Formula & Symmetry & Method & Result \\
\hline
NaBiTi$_{2}$O$_{6}$ & R3 & at 0 K, r2SCAN & max. clamped EO coefficient r$_{ij}$ 26.03 pm/V; maximum clamped electro-optic figure of merit n³r 383.5 pm/V; n³r^S/ε in the optimum orientation (ε ∥ applied field) 12.06 pm/V \\
RbIrPbH$_{6}$ & R3m & at 0 K, r2SCAN & max. clamped EO coefficient r$_{ij}$ 26.91 pm/V; clamped (n³r)_max 282.8 pm/V; highest ratio of constant-strain n³r to relative permittivity along the field 16.94 pm/V \\
HgIBr & Cmc21 & at 0 K, r2SCAN+rVV10 & max. clamped EO coefficient r$_{ij}$ 4.64 pm/V; maximum clamped electro-optic figure of merit n³r 45.6 pm/V; n³r^S/ε in the optimum orientation (ε ∥ applied field) 7.83 pm/V \\
TlVO$_{2}$F$_{2}$ & Pbcm & at 0 K, the Pockels tensor & max. clamped EO coefficient r$_{ij}$ 0.00 pm/V; n³r^S/ε in the optimum orientation (ε ∥ applied field) 0.00 pm/V; maximum clamped electro-optic figure of merit n³r 0.00 pm/V \\
Na$_{3}$WO$_{3}$N & Pmn2$_{1}$ & at 0 K, r2SCAN & max. clamped EO coefficient r$_{ij}$ 3.53 pm/V; clamped (n³r)_max 17.7 pm/V; highest ratio of constant-strain n³r to relative permittivity along the field 3.24 pm/V \\
Li$_{2}$MgHfO$_{4}$ & Imm2 & at 0 K, r2SCAN & max. clamped EO coefficient r$_{ij}$ 5.29 pm/V; clamped (n³r)_max 36.8 pm/V; highest ratio of constant-strain n³r to relative permittivity along the field 1.33 pm/V \\
VO$_{2}$F & P1 & at 0 K, r2SCAN & max. clamped EO coefficient r$_{ij}$ 78.54 pm/V; clamped (n³r)_max 980.3 pm/V; highest ratio of constant-strain n³r to relative permittivity along the field 39.15 pm/V \\
rhombohedral BaTiO$_{3}$ & - & at 0 K, r2SCAN & max. clamped EO coefficient r$_{ij}$ 26.94 pm/V; maximum clamped electro-optic figure of merit n³r 310.5 pm/V; n³r^S/ε in the optimum orientation (ε ∥ applied field) 11.30 pm/V \\